Simulation summary

Q: What does r²SCAN give for Zn substituting for Ga in Ba2Pt5Ga4 (Fmmm) (1 in 12)?
A: The DOS within ~0.4 eV of E<sub>F</sub> is 0.360 states/eV per atom.

Q: What does MS0 give for Zr substituting for Ti (site 3 of 4) in Ti<sub>4</sub>Nb<sub>3</sub>VN<sub>8</sub> (No. 8) (1 out of 12)?
A: The DOS within ~0.4 eV of E<sub>F</sub> is 0.404 states/eV per atom.

Task: estimate the r2SCAN-L result for TaNbW<sub>6</sub> (No. 123).
Answer: DOS within ~0.4 eV of E<sub>F</sub> 0.411 states/eV per atom

Q: What does r²SCAN give for Mg<sub>6</sub>Ni<sub>2</sub>Ag (No. 12)?
A: The DOS within ~0.4 eV of E<sub>F</sub> is 0.429 states/eV per atom.

Q: What does r²SCAN give for VFePtPd (I-4m2) (remark: doubtful)?
A: The DOS within ~0.4 eV of E<sub>F</sub> is 0.715 states/eV per atom, the spin polarization near the Fermi level is -61.38 % and the largest atomic spin magnetic moment is 3.117 μB.

Task: estimate the HISS result for B substituting for N in Hf<sub>3</sub>AlN (No. 63) (1 out of 6).
Answer: DOS within ~0.4 eV of E<sub>F</sub> 0.371 states/eV per atom

Task: estimate the r²SCAN result for Ga substituting for Al in YPd<sub>5</sub>Al<sub>2</sub> (No. 69) (1 out of 8) (remark: doubtful).
Answer: DOS within ~0.4 eV of E<sub>F</sub> 0.253 states/eV per atom

Task: estimate the GAM result for a neutral vacant Ni site (site 1 of 5) in MoNi<sub>14</sub>Ga (No. 123) (32-atom supercell).
Answer: DOS within ~0.4 eV of E<sub>F</sub> 1.226 states/eV per atom, spin polarization near the Fermi level -55.68 %, total spin moment per cell 10.49 μB and largest atomic spin magnetic moment 0.848 μB

Task: estimate the HSE12s result for a neutral N interstitial in Ba<sub>3</sub>SrAu<sub>4</sub> (No. 229) (32-atom supercell).
Answer: DOS within ~0.4 eV of E<sub>F</sub> 0.589 states/eV per atom

Q: What does r²SCAN give for Pd substituting for Pt in SrPtZn (No. 62) (1 out of 8)?
A: The DOS within ~0.4 eV of E<sub>F</sub> is 0.321 states/eV per atom.

Task: estimate the LDA result for Cd substituting for Ag in SrPd<sub>4</sub>Ag (No. 216) (doped with 25% cadmium).
Answer: DOS within ~0.4 eV of E<sub>F</sub> 0.635 states/eV per atom

Q: What does r²SCAN give for Zr<sub>3</sub>SnTe<sub>8</sub> (No. 186)?
A: The DOS within ~0.4 eV of E<sub>F</sub> is 0.361 states/eV per atom.

Task: estimate the mBEEF result for S substituting for C in V4ZnGeC2 (P-6m2) (1 in 8).
Answer: DOS within ~0.4 eV of E<sub>F</sub> 0.644 states/eV per atom

Task: estimate the AM05 result for a neutral Sb vacancy in AuSb (Fm-3m) (32-atom cell).
Answer: DOS within ~0.4 eV of E<sub>F</sub> 0.488 states/eV per atom

Task: estimate the PBEsol result for neutral antisite Sr on the In sublattice (site 3 of 4) in SrMg<sub>2</sub>In<sub>9</sub> (No. 123) (24-atom supercell).
Answer: DOS within ~0.4 eV of E<sub>F</sub> 0.447 states/eV per atom

Task: estimate the r2SCAN+rVV10 result for Sb substituting for Te (site 2 of 2) in Pt<sub>2</sub>SSe<sub>2</sub>Te (No. 8) (doped with 25% antimony).
Answer: DOS within ~0.4 eV of E<sub>F</sub> 0.186 states/eV per atom

Task: estimate the LDA result for La substituting for Y in Mg<sub>3</sub>Y<sub>3</sub>PdGa<sub>2</sub> (No. 157) (1 out of 9).
Answer: DOS within ~0.4 eV of E<sub>F</sub> 0.755 states/eV per atom

Q: What does r2SCAN+SOC give for HfZrMoRh (No. 216)?
A: The DOS within ~0.4 eV of E<sub>F</sub> is 0.805 states/eV per atom.

Task: estimate the SG4 result for neutral antisite Al on the Mg sublattice (next to 1 Al, 1 Cu and 10 Mg) in Mg<sub>14</sub>CuAl (No. 187) (48-atom supercell).
Answer: DOS within ~0.4 eV of E<sub>F</sub> 0.363 states/eV per atom

Task: estimate the r²SCAN result for Mo<sub>8</sub>CP<sub>3</sub> (No. 89).
Answer: DOS within ~0.4 eV of E<sub>F</sub> 0.673 states/eV per atom and mixing energy relative to Mo<sub>2</sub>P and Mo<sub>2</sub>C in the I4/mcm structure 43.90 meV/atom

Q: What does r²SCAN give for Au<sub>12</sub>Ag<sub>3</sub>Ga (No. 123)?
A: The DOS within ~0.4 eV of E<sub>F</sub> is 0.301 states/eV per atom.

Q: What does r²SCAN give for Nb substituting for Mo in TaWMo<sub>2</sub>Co<sub>12</sub> (No. 187) (1 out of 6)?
A: The DOS within ~0.4 eV of E<sub>F</sub> is 0.621 states/eV per atom, the spin polarization near the Fermi level is -8.20 %, the total spin moment per cell is 16.89 μB and the largest atomic spin magnetic moment is 0.744 μB.

Q: What does rVV10 give for Sn substituting for Mg in Mg<sub>4</sub>Pd<sub>3</sub>In (No. 123) (1 out of 16)?
A: The DOS within ~0.4 eV of E<sub>F</sub> is 0.339 states/eV per atom.

Q: What does r²SCAN give for Pd substituting for Ni in VNi2Al (P4/mmm) (1 in 16)?
A: The DOS within ~0.4 eV of E<sub>F</sub> is 0.856 states/eV per atom.